DFT results

With r²SCAN with half a core hole, we obtain for an O atom (neighbours Ga at 1.82 Å (which has 4 O), Ga at 1.89 Å (3 O), In at 2.06 Å (5 O); 3.01 Å from the defect) at an O vacancy (charge 0; the missing O was bonded to 2 In, 1 Ga and 1 Zn; nearest metals Ga at 1.4 Å, Zn at 1.6 Å, In at 2.5 Å, In at 2.9 Å and Ga at 3.1 Å) in InGaZnO4 (amorphous, low density, 5.53 g/cm³) (smeared by 1 eV, energy axis anchored to the peak position measured for ZnO) (remark: not checked against measurements; a learned potential made the glass) an absorption cross-section at the only O K-edge peak of 1.18 Mb. With r²SCAN with half a core hole, we obtain for an O atom (neighbours Zn at 1.91 Å (which has 4 O), Zn at 1.96 Å (4 O), Zn at 1.97 Å (4 O), Zn at 2.09 Å (5 O)) in amorphous phase of In-Ga-Zn-O with 1:3:6 cation stoichiometry (non-defective cell, melt-quench realization 4, spectrum broadened by 1 eV, photon energies calibrated using the experimental ZnO peak) (remark: not checked against measurements; a learned potential made the glass) an O K-edge XANES peak height (absolute cross section, peak 1 of 2) of 1.29 Mb and a peak absorption cross section at the oxygen K edge (2nd peak out of 2) of 0.68 Mb. With LAK with a full core hole on r²SCAN geometries, we obtain for an O atom (of a hydroxyl; neighbours In at 2.09 Å (which has 6 O), In at 2.15 Å (6 O); H at 1.002 Å; 1.0 Å from the defect) at interstitial H (charge +1; as a hydroxyl; nearest metals In at 2.5 Å, In at 2.5 Å, In at 3.0 Å, In at 3.0 Å and In at 3.0 Å) in amorphous phase of In-Ga-Zn-O with 5:1:3 cation stoichiometry (smeared by 1 eV, energy axis anchored to the peak position measured for ZnO) (remark: not checked against measurements; a learned potential made the glass) an O K-edge XANES peak height (absolute cross section, peak 1 of 3) of 0.71 Mb, a peak absorption cross section at the oxygen K edge (2nd peak out of 3) of 1.07 Mb and an O K-edge absorption cross section at the 3rd of 3 peaks of 1.19 Mb. With r²SCAN with half a core hole, we obtain for an O atom (neighbours Zn at 2.01 Å (which has 4 O), In at 2.10 Å (5 O), Zn at 2.10 Å (5 O), In at 2.17 Å (5 O)) in amorphous phase of In-Ga-Zn-O with 1:1:4 cation stoichiometry (non-defective cell, melt-quench realization 3, spectrum broadened by 1 eV, photon energies calibrated using the experimental ZnO peak) (remark: not checked against measurements; a learned potential made the glass) an O K-edge XANES peak height (absolute cross section, peak 1 of 4) of 0.76 Mb, a peak absorption cross section at the oxygen K edge (2nd peak out of 4) of 0.91 Mb, an O K-edge absorption cross section at the 3rd of 4 peaks of 0.96 Mb and an O K-edge XAS peak cross-section (peak 4 of 4) of 0.53 Mb. With r²SCAN with half a core hole, we obtain for an O atom (neighbours Zn at 1.96 Å (which has 4 O), Zn at 1.99 Å (4 O), In at 2.05 Å (5 O); 3.53 Å from the defect) at an O vacancy (charge 0; the missing O was bonded to 2 In and 1 Ga; nearest metals Ga at 1.5 Å, In at 1.8 Å, Zn at 3.2 Å, In at 3.3 Å and Zn at 3.4 Å) in amorphous phase of In-Ga-Zn-O with 5:1:6 cation stoichiometry (smeared by 1 eV, energy axis anchored to the peak position measured for ZnO) (remark: not checked against measurements; a learned potential made the glass; includes a lasting rearrangement of the glass) an O K-edge XANES peak height (absolute cross section, peak 1 of 5) of 0.94 Mb, a peak absorption cross section at the oxygen K edge (2nd peak out of 5) of 1.02 Mb, an O K-edge absorption cross section at the 3rd of 5 peaks of 0.69 Mb, an O K-edge XAS peak cross-section (peak 4 of 5) of 0.49 Mb and an O K-edge XAS peak cross-section (peak 5 of 5) of 0.55 Mb.